{"compound": "Mn2GaGe2N5", "space_group": "C222", "method": "HSE06", "computed Eg^dir [eV]": 2.61, "computed band-gap energy (incl. SOC) [eV]": 2.38}
{"compound": "DyHS", "space_group": "P63/mmc", "method": "HSE06", "remark": "4f levels left out", "computed Eg^dir [eV]": 2.83}
{"compound": "Li2Te (lithium telluride)", "space_group": "P63/mmc", "method": "HSE06+D3", "computed Eg^dir [eV]": 3.31, "mass per unit volume [g/cm^3]": 3.78, "energy above the convex hull of competing phases [meV per atom]": 105, "expt.": "Li2Te (fluorite, Fm-3m): density = 3.39 g/cm³ (X-ray)"}
{"compound": "Ba6NiHf5O18", "space_group": "R-3m", "method": "HSE06", "computed Eg^dir [eV]": 3.34, "computed band-gap energy (incl. SOC) [eV]": 3.10}
{"compound": "LiAg2AsTeS3", "space_group": "Pmn21", "method": "HSE06", "computed Eg^dir [eV]": 1.40}
{"compound": "Na2ZnNb4O8", "space_group": "R-3m", "method": "HSE06", "computed Eg^dir [eV]": 2.28, "mass per unit volume [g/cm^3]": 5.96, "energy above the convex hull of competing phases [meV per atom]": 71}
{"compound": "MgZn2As2", "space_group": "P-3m1", "method": "HSEsol", "computed Eg^dir [eV]": 1.51, "computed band-gap energy (incl. SOC) [eV]": 0.59, "mass per unit volume [g/cm^3]": 5.41, "energy above the convex hull of competing phases [meV per atom]": -33}
{"compound": "sulvanite Cu3VS4", "space_group": "P-43m", "method": "r2SCANh", "computed Eg^dir [eV]": 2.20, "mass per unit volume [g/cm^3]": 3.91, "energy above the convex hull of competing phases [meV per atom]": -114, "expt.": "density = 3.94 g/cm³ (sulvanite, calculated from cell, X-ray)"}
{"compound": "Pb2MnO4", "space_group": "P42/mbc", "method": "r²SCAN", "computed Eg^dir [eV]": 1.25, "computed band-gap energy (incl. SOC) [eV]": 0.91}
{"compound": "Zn3WN4", "space_group": "Pmn21", "method": "HSE06", "computed Eg^dir [eV]": 4.08}
{"compound": "Mg11HgAs8", "space_group": "C2", "method": "HSE06", "computed Eg^dir [eV]": 1.66}
{"compound": "KMgBr3", "space_group": "R-3", "method": "HSE06", "computed Eg^dir [eV]": 5.56}
{"compound": "PdPtS2", "space_group": "Pmna", "method": "HSE06", "computed Eg^dir [eV]": 1.26}
{"compound": "TiNbO4", "space_group": "C2/m", "method": "r2SCAN+U", "computed Eg^dir [eV]": 0.19}
{"compound": "HgCdTe2", "space_group": "R3m", "method": "HSE06", "computed Eg^dir [eV]": 0.53, "computed band-gap energy (incl. SOC) [eV]": 0.23}
{"compound": "MoBO3", "space_group": "R-3c", "method": "r2SCANh", "computed Eg^dir [eV]": 3.08, "computed band-gap energy (incl. SOC) [eV]": 2.86, "mass per unit volume [g/cm^3]": 5.16, "energy above the convex hull of competing phases [meV per atom]": -20}
{"compound": "NiGeO3", "space_group": "Pnma", "method": "r2SCAN+U", "computed Eg^dir [eV]": 2.22}
{"compound": "MgCdGe2P4", "space_group": "I-4", "method": "HSE06", "computed Eg^dir [eV]": 2.18}
{"compound": "MgBeSe2", "space_group": "Pna21", "method": "HSE06", "computed Eg^dir [eV]": 4.16}
{"compound": "ScOBr (scandium oxybromide)", "space_group": "Pnma", "method": "r2SCAN+rVV10", "computed Eg^dir [eV]": 3.96}
{"compound": "Tl4In8Sn3Te19", "space_group": "C2", "method": "HSE06", "computed Eg^dir [eV]": 1.01}
{"compound": "LiAlSiS4", "space_group": "Pc", "method": "HSE06", "computed Eg^dir [eV]": 4.66}
{"compound": "Cs2MgTiSi2", "space_group": "P-4m2", "method": "HSE06", "computed Eg^dir [eV]": 1.00}
{"compound": "CuHg2GaTe4", "space_group": "P-42m", "method": "HSE06", "computed Eg^dir [eV]": 0.50}
{"compound": "Se8S", "space_group": "C2", "method": "HSE06", "computed Eg^dir [eV]": 2.03}
{"compound": "Ge2As2S7", "space_group": "P21/c", "method": "HSE06", "computed Eg^dir [eV]": 3.15}
{"compound": "Pt13As2S24", "space_group": "C2/m", "method": "HSE06", "computed Eg^dir [eV]": 1.52}
{"compound": "GaAl4N5", "space_group": "R3m", "method": "HSE06", "computed Eg^dir [eV]": 4.20, "computed band-gap energy (incl. SOC) [eV]": 3.85, "mass per unit volume [g/cm^3]": 3.88, "energy above the convex hull of competing phases [meV per atom]": 27}
{"compound": "In3Ga4Sb3Te6", "space_group": "F222", "method": "HSE06", "computed Eg^dir [eV]": 0.86, "mass per unit volume [g/cm^3]": 5.41, "energy above the convex hull of competing phases [meV per atom]": 37}
{"compound": "In2Ge2O7 (indium germanate)", "space_group": "Fd-3m", "method": "HSE06", "computed Eg^dir [eV]": 3.12, "computed band-gap energy (incl. SOC) [eV]": 3.09, "expt.": "In2Ge2O7 (C2/m): band gap = 4.43 eV"}
{"compound": "In3AlTi2Se10", "space_group": "Cm", "method": "HSE06", "computed Eg^dir [eV]": 1.44}
{"compound": "KZnN", "space_group": "P63/mmc", "method": "HSE06", "computed Eg^dir [eV]": 0.78}